1. initially bare Mo(100), then modified (added S: 10.1 per nm²), recoil ejection of Mo from the surface, kick along the outward normal to the Mo atom, which has 9 Mo-Mo and 4 Mo-S bonds to the surface and lies 1.56 Å below the highest atom, 0.79 nm² cell at 0 K, one trajectory after a recoil of 11.1 eV: r2SCAN molecular dynamics maximum attractive force on the departing Mo atom 5.49 eV/Å, vertical distance risen by Mo at the point of strongest force 0.77 Å, angle between the flight direction and the surface normal as the Mo comes clear 22 deg, in-plane kinetic energy of Mo on leaving the surface 0.16 eV, instantaneous kinetic energy of the substrate atoms as the Mo breaks clear 2.07 eV, max atomic displacement (slab atoms, at the time of Mo escape) 0.26 Å